Simulation summary

- Sn4Zr2HfSb2 (space group No. 5): r²SCAN Hf 5d PDOS per atom integrated over occupied states 3.3, occupied Hf 5d band center relative to the Fermi level -2.33 eV, Zr 4d PDOS per atom integrated over occupied states 3.3, occupied Zr 4d band center relative to the Fermi level -2.13 eV, Sn 5s PDOS per atom integrated over occupied states 1.4, occupied Sn 5s band center relative to the Fermi level -7.49 eV
- PdRh2W (space group No. 59): r²SCAN W 5d PDOS per atom integrated over occupied states 4.7, occupied W 5d band center relative to the Fermi level -3.33 eV, Rh 4d PDOS per atom integrated over occupied states 8.2, occupied Rh 4d band center relative to the Fermi level -3.14 eV, Pd 4d PDOS per atom integrated over occupied states 9.1, occupied Pd 4d band center relative to the Fermi level -3.91 eV
- CaSbAsO6 (space group No. 163): r²SCAN Sb 5s PDOS per atom integrated over occupied states 0.7, occupied Sb 5s band center relative to the valence band maximum -7.55 eV, Sb 5p PDOS per atom integrated over occupied states 1.1, occupied Sb 5p band center relative to the valence band maximum -4.17 eV, As 4s PDOS per atom integrated over occupied states 0.7, occupied As 4s band center relative to the valence band maximum -9.00 eV
- Ta3GdO9 (space group No. 12): r²SCAN Gd 5d PDOS per atom integrated over occupied states 1.1, occupied Gd 5d band center relative to the valence band maximum -3.28 eV, Gd 4f PDOS per atom integrated over occupied states 7.1, occupied Gd 4f band center relative to the valence band maximum -2.89 eV, Ta 5d PDOS per atom integrated over occupied states 2.3, occupied Ta 5d band center relative to the valence band maximum -4.15 eV
- NbV2S6 (space group C2/m): r²SCAN+rVV10 Nb 4d PDOS per atom integrated over occupied states 3.9, V 3d PDOS per atom integrated over occupied states 3.7, occupied V 3d band center relative to the Fermi level -2.79 eV, S 3p PDOS per atom integrated over occupied states 4.4, occupied S 3p band center relative to the Fermi level -3.46 eV
- Al2Ti4CO (space group No. 164): r²SCAN Ti 3d PDOS per atom integrated over occupied states 2.8, occupied Ti 3d band center relative to the Fermi level -2.13 eV, Al 3p PDOS per atom integrated over occupied states 2.3, occupied Al 3p band center relative to the Fermi level -2.87 eV, C 2p PDOS per atom integrated over occupied states 3.3, occupied C 2p band center relative to the Fermi level -3.49 eV
- antiperovskite TlTi3C: r²SCAN Ti 3d PDOS per atom integrated over occupied states 2.8, occupied Ti 3d band center relative to the Fermi level -2.11 eV, Tl 6s PDOS per atom integrated over occupied states 1.3, occupied Tl 6s band center relative to the Fermi level -7.96 eV, Tl 6p PDOS per atom integrated over occupied states 2.7, occupied Tl 6p band center relative to the Fermi level -2.59 eV
- Ca3Ni2Al2 (space group Pbcm): r²SCAN Ni 3d PDOS per atom integrated over occupied states 9.0, occupied Ni 3d band center relative to the Fermi level -1.57 eV, Al 3p PDOS per atom integrated over occupied states 3.0, occupied Al 3p band center relative to the Fermi level -1.78 eV
- La2SeCl2 (space group No. 166): r²SCAN+rVV10 Cl 3p PDOS per atom integrated over occupied states 5.4, occupied Cl 3p band center relative to the Fermi level -5.72 eV
- Pb2MgWO6 (space group Pnma): r²SCAN O 2p PDOS per atom integrated over occupied states 5.0, occupied O 2p band center relative to the valence band maximum -2.73 eV
- BiInLa6 (space group No. 123): r²SCAN In 5p PDOS per atom integrated over occupied states 2.2, occupied In 5p band center relative to the Fermi level -1.19 eV, Bi 6s PDOS per atom integrated over occupied states 1.6, occupied Bi 6s band center relative to the Fermi level -11.04 eV, Bi 6p PDOS per atom integrated over occupied states 3.5, occupied Bi 6p band center relative to the Fermi level -2.77 eV
- Hf2BBi (space group P63/mmc): r²SCAN Hf 5d PDOS per atom integrated over occupied states 3.0, occupied Hf 5d band center relative to the Fermi level -2.54 eV, B 2p PDOS per atom integrated over occupied states 2.7, occupied B 2p band center relative to the Fermi level -2.31 eV, Bi 6s PDOS per atom integrated over occupied states 1.7, occupied Bi 6s band center relative to the Fermi level -11.61 eV
- InNbRh2 (space group No. 139): r²SCAN In 5p PDOS per atom integrated over occupied states 2.2, occupied In 5p band center relative to the Fermi level -3.77 eV
- Y3CoIn3Ge2 (space group P-62m): r²SCAN In 5p PDOS per atom integrated over occupied states 2.2, occupied In 5p band center relative to the Fermi level -3.50 eV, Ge 4s PDOS per atom integrated over occupied states 1.3, occupied Ge 4s band center relative to the Fermi level -9.06 eV, Ge 4p PDOS per atom integrated over occupied states 3.1, occupied Ge 4p band center relative to the Fermi level -2.99 eV
- Ni4BaAs3 (space group No. 123): r²SCAN As 4p PDOS per atom integrated over occupied states 4.1, occupied As 4p band center relative to the Fermi level -4.09 eV
- Ni4ZrAs2 (space group No. 136): r²SCAN As 4p PDOS per atom integrated over occupied states 3.8, occupied As 4p band center relative to the Fermi level -5.21 eV
- EuPb2I6 (space group No. 166): r²SCAN+rVV10 Pb 6s PDOS per atom integrated over occupied states 2.0, occupied Pb 6s band center relative to the valence band maximum -9.05 eV, Pb 6p PDOS per atom integrated over occupied states 1.6, Eu 5d PDOS per atom integrated over occupied states 1.3, Eu 4f PDOS per atom integrated over occupied states 7.0, occupied Eu 4f band center relative to the valence band maximum -0.13 eV
- Mn(NH2SO3)2·4H2O (space group P21/c): r²SCAN+U+rVV10 S 3p PDOS per atom integrated over occupied states 1.3, occupied S 3p band center relative to the valence band maximum -7.57 eV, O 2p PDOS per atom integrated over occupied states 5.0, occupied O 2p band center relative to the valence band maximum -4.51 eV
- SnCuF5 (space group No. 15): r²SCAN Cu 3d PDOS per atom integrated over occupied states 9.7, occupied Cu 3d band center relative to the valence band maximum -0.54 eV, Sn 5s PDOS per atom integrated over occupied states 0.6, occupied Sn 5s band center relative to the valence band maximum -9.44 eV, Sn 5p PDOS per atom integrated over occupied states 0.7, occupied Sn 5p band center relative to the valence band maximum -7.95 eV
- GaBiBaO4 (space group No. 11): r²SCAN Ga 4s PDOS per atom integrated over occupied states 0.5, occupied Ga 4s band center relative to the valence band maximum -5.04 eV, Ga 4p PDOS per atom integrated over occupied states 0.8, occupied Ga 4p band center relative to the valence band maximum -3.01 eV, O 2p PDOS per atom integrated over occupied states 5.1, occupied O 2p band center relative to the valence band maximum -1.82 eV
- Sn2PtIrMg4 (space group No. 187): r²SCAN Sn 5p PDOS per atom integrated over occupied states 3.5, occupied Sn 5p band center relative to the Fermi level -3.44 eV
- ScCrO3 (space group Pnma): r²SCAN+U Sc 3d PDOS per atom integrated over occupied states 1.2, occupied Sc 3d band center relative to the valence band maximum -3.73 eV, Cr 3d PDOS per atom integrated over occupied states 4.1, occupied Cr 3d band center relative to the valence band maximum -2.26 eV, O 2p PDOS per atom integrated over occupied states 5.0, occupied O 2p band center relative to the valence band maximum -3.46 eV
- Os2NpSi2 (space group No. 139): r²SCAN Np 6d PDOS per atom integrated over occupied states 2.5, occupied Np 6d band center relative to the Fermi level -3.31 eV, Np 5f PDOS per atom integrated over occupied states 4.0, occupied Np 5f band center relative to the Fermi level -0.97 eV, Os 5d PDOS per atom integrated over occupied states 7.2, occupied Os 5d band center relative to the Fermi level -2.83 eV
- AlFe2VB4 (space group No. 47): r²SCAN V 3d PDOS per atom integrated over occupied states 3.9, occupied V 3d band center relative to the Fermi level -3.40 eV, Fe 3d PDOS per atom integrated over occupied states 6.9, occupied Fe 3d band center relative to the Fermi level -2.70 eV, Al 3p PDOS per atom integrated over occupied states 2.2, occupied Al 3p band center relative to the Fermi level -4.83 eV